Computed values

Crystal  Symmetry  Case  Theory  Remark  Result
CuAu-ordered GaAlAs2  -  Rh_Ga center, an ordered alloy, in the growth that favours it most, with chemical potentials relative to the elements of -1.3 eV for Rh and -0.68 eV for Ga  r2SCAN with HSE06 band edges  not checked against measurements  formation energy with Fermi level at valence band top (charge +2) 2.00 eV; formation energy with Fermi level at valence band top (charge +1) 2.17 eV; formation energy with Fermi level at valence band top (charge 0) 2.73 eV; formation energy with Fermi level at valence band top (charge -1) 3.66 eV; formation energy with Fermi level at valence band top (charge -2) 5.46 eV; formation energy with Fermi level in mid gap 2.73 eV
Mo(OH)* dissociation to Mo* + OH* over Si-terminated Mo5Si3(110)  -  -  r2SCAN+rVV10//rev-vdW-DF2  the same calculation in rev-vdW-DF2 missed its lab check; an earlier saddle may be higher  activation barrier from the adsorbed reactant 0.93 eV
Gd-doped wurtzite AlN with Gd on 33.3% of cation sites  -  (0001) film at -2% biaxial strain, one quasi-random Al32Gd16N48 cell, uniform polarization reversal through the layered hexagonal structure  HSE06 on r2SCAN+rVV10 geometries  not checked against measurements  switching barrier 461.0 meV per formula unit
diamond cubic Si  Fd-3m  As on Si's site next to Pt on Si's site, charge 0, spin 1/2, about Cs symmetry, nucleus: Si with 1 Pt at 2.33 Å and 3 Si at 2.33 to 2.40 Å, 2.33 Å from the atom with the most spin, mean of 2 alike  HSE06  the isotropic part lacks core polarization  isotropic ²⁹Si hyperfine coupling a -93.7 MHz; axial ²⁹Si hyperfine coupling b (A∥ = a + 2b) -16.8 MHz
bare GaP(001)(2×4) mixed-dimer surface  -  reaction In(CH3)3(g) → In(CH3)2* + CH3* (dissociative adsorption; In(CH3)2 goes to the P atom and CH3 to the Ga atom) at the two atoms of one dimer (bare Ga and bare P), 2.36 nm² cell  rev-vdW-DF2//r2SCAN+rVV10  not checked against measurements  reaction energy (from the separated reactants to the product) -1.41 eV
a-HfO2 (6.7 OH/nm²)  -  tetrakis(dimethylamido)titanium adsorbed, 1.19 nm² cell  transition-state theory on ωB97M-V//r2SCAN+rVV10  not checked against measurements; includes a rearrangement of the surface; one patch of a glass that a learned potential made  Arrhenius activation energy of molecular desorption (250 °C) 1.59 eV; log10 of the rate constant of molecular desorption in s⁻¹ (150 °C) 3.5; log10 of the rate constant of molecular desorption in s⁻¹ (250 °C) 7.1; log10 of the rate constant of molecular desorption in s⁻¹ (350 °C) 9.6; log10 of the rate constant of molecular desorption in s⁻¹ (450 °C) 11.3
bare Al(111) slab  -  C atom (bonded to H and 2 C; one of 5 alike) of intact adsorbed aniline, coverage 0.91 per nm²  PBEsol ΔSCF on r2SCAN+rVV10 geometries  its lab check passed, but had no case like this  core-level C 1s binding energy (from the Fermi level, calibrated to one measured line) 284.82 eV
α-cristobalite SiO2(101) slab with single (Q3) silanols at a coverage of 4.9 nm⁻²  -  C atom (in C9H17HfN2O3; bonded to 3 H and N; one of 3 alike) of the adsorbed product of the step O-Hf(C5H5)(NMe2)2* + O3 → O-Hf(C5H5)(NMe2)(NMeCH2-OOOH)* (earlier: HfCp(NMe2)3 binds at O-H and loses NMe2 as HNMe2), coverage 0.61 per nm²  r2SCAN ΔSCF on r2SCAN+rVV10 geometries  not checked against measurements; the product may have lower forms  core-level C 1s binding-energy shift (relative to C bonded to 3 H and N in gaseous HfCp(NMe2)3) 0.51 eV; initial-state part of the C 1s shift (relative to C bonded to 3 H and N in gaseous HfCp(NMe2)3) 0.97 eV; final-state (screening) part of the C 1s shift (relative to C bonded to 3 H and N in gaseous HfCp(NMe2)3) -0.46 eV
polar Pca2₁ HfO2 with cation-site fractions of 6.25% Ca and 6.25% Mo  -  stress-free, one quasi-random Hf28Ca2Mo2O64 cell, single domain, axis 1 the long one and 3 along the polarization as counted from fluorite  LDA  not checked against measurements  elastic constant C44 88 GPa; elastic constant C55 91 GPa; elastic constant C66 130 GPa
Cu(111) (clean surface)  -  reaction MoO2Cl2 → MoO2Cl* + Cl* at a full inhibitor layer of pyridine (bound by pyridine → C5H4N* + ½ H2; 4.7 per nm²), less one molecule per cell,, 1.48 nm² cell, gas at 10 Pa  transition-state theory on optB88-vdW//r2SCAN+rVV10  not checked against measurements; the inhibitors move aside, over an unknown barrier; with estimated vibrations  Arrhenius activation energy of the reaction from the adsorbed state (400 °C) 0.46 eV; log10 of the rate constant of the reaction from the adsorbed state in s⁻¹ (400 °C) 9.7; log10 of the reverse rate constant in s⁻¹ (400 °C) 7.3; log10 of the forward rate per site in s⁻¹, ignoring the reverse reaction (400 °C) 4.1
adsorbate-free W(100)  -  one impact of a neutral 15 eV He atom, incident along the normal, on a line that passes 1.27 Å from W at the top and 1.01 Å from W 1.5 Å below the top, slab at 0 K, depths below the host's highest atom, negative above it  r2SCAN molecular dynamics  one trajectory, not a mean  kinetic energy of the slab (at 0.5 fs) 0.00 eV; kinetic energy of the slab (at 2.9 fs) 0.00 eV; kinetic energy of the slab (at 5.3 fs) 0.00 eV; kinetic energy of the slab (at 7.8 fs) 0.00 eV; kinetic energy of the slab (at 10.4 fs) 0.01 eV; kinetic energy of the slab (at 13.5 fs) 0.08 eV
amorphous InGaZnO4 quenched at 3 K/ps  -  O atom (of a hydroxyl; neighbours Ga at 1.92 Å (which has 5 O), In at 2.18 Å (5 O); H at 0.971 Å; 0.97 Å from the defect) at interstitial H (charge -1; as a hydroxyl; nearest metals Ga at 2.4 Å, In at 2.7 Å, Ga at 2.7 Å, In at 2.9 Å and Ga at 3.2 Å)  r2SCAN ΔSCF  a learned potential made the glass; it may ionize in a larger cell; metals trap two of the electrons, and in HSE06 such forms are almost never as stable as charge +1; without the cell's charged background, about 0.2 eV higher per unit of positive charge  core-level O 1s binding-energy shift (relative to its element's mean in the defect-free film) 1.23 eV
isolated Cr atom on suspended defect-free graphene, strained 6% biaxially in tension  -  -  HSE06+rVV10 on r2SCAN+rVV10 geometries  the same calculation in r2SCAN+rVV10 missed its lab check  binding energy (at its deepest site, against the free atom, positive if bound) 0.72 eV; energy relative to the free atom (at the transition state for passing through) 2.75 eV
isolated Co⁰–Te⁰ atom pair  -  lowest electronic state found, relative to the separate atoms  scalar-relativistic PBE0  not checked against measurements  interaction energy (0.7 Å apart) 655.1 eV; interaction energy (0.8 Å apart) 402.0 eV; interaction energy (0.9 Å apart) 253.4 eV; interaction energy (1 Å apart) 159.2 eV; interaction energy (1.1 Å apart) 99.10 eV; interaction energy (1.2 Å apart) 62.93 eV
a free-standing (101) film of 8 cation layers cut from polar orthorhombic (Pca21) Hf0.5Zr0.5O2  -  polar axis c, Hf and Zr in alternate planes, with 2 H2O taken up on each face per 37 Å² cell  r2SCAN+rVV10  not checked against measurements; it may have no barrier to the lower form; sensitive to the arrangement of H; only metastable; the k-mesh can miss a band edge  ionisation energy (polarization's positive face) 4.17 eV; ionisation energy (polarization's negative face) 7.16 eV; electron affinity (polarization's positive face) 1.06 eV; electron affinity (polarization's negative face) 4.04 eV; calculated band gap (counting any surface states) 3.1 eV
gaseous dimethoxydimethylsilane (SiMe2(OMe)2)  -  C atom (bonded to 3 H and O; one of 2 alike), isolated molecule  r2SCAN+rVV10  -  shortest bond length C-H 1.09 Å; longest bond length C-H 1.10 Å; bond length C-O 1.42 Å